dipotassium telluride (Fm-3m); hybrid DFT (HSE06); computed energy gap 3.0 eV
CuTaCl6 (R-3); hybrid DFT (HSE06); computed energy gap 2.2 eV
Bi4Re2O13 (Pc); DD-r2SCANH with spin-orbit coupling; computed energy gap 4.6 eV
mixed-valence perovskite CsAuCl3; DD-r2SCANH with spin-orbit coupling; computed energy gap 0.9 eV